Simulation summary

Task: estimate the r2SCAN+rVV10 result for substitutional B on the P site (B_P) in ordered InAs0.25P0.75 [P-43m, No. 215] (chemically ordered alloy) (remark: this charge state isn't settled).
Answer: distance from the B atom to its nearest neighbour, In (charge 0) 2.33 Å and displacement of the B atom from the lattice site (charge 0) 0.01 Å